Calculated properties

compound	space group	case	method	remark	electron band mass [mₑ]
cotunnite-type CaF2	-	-	DFT (PBE)	-	0.53
HfO2	P42/nmc	(001) biaxial strain, ε = -0.5%	DFT (PBE)	-	0.92
O4SnZr	C2	(001) biaxial strain, ε = +1%	LAK	-	0.68
HfO8Sn3	Pmmm	-	DFT (PBE)	-	0.24
WMoS4	R3m	-	PBE+D3(BJ)	-	0.61
AlLa2O6Sc	P4/mmm	-	DFT (PBEsol)	-	0.55
CrF2	P21/c	+0.75% [100] uniaxial strain	DFT (r2SCAN)	-	2.46
BiI4Li	Imma	(001) biaxial strain, ε = +0.5%	PBE+D3(BJ)	-	0.38
AlAsGa2P2	P3m1	-	DFT (PBEsol)	-	0.36
MoSeTe	-	ultrathin sheet, uniaxial ΔL/L_0 = +1.5% along the in-plane direction orthogonal to a shortest lattice vector	rSCAN	-	0.55
CdPbS2	P3m1	pressure: 0.5 GPa	GLLB-SC	-	0.47
LiFeS2O8	C2/m	-	DFT (PBE)	doubtful	3.30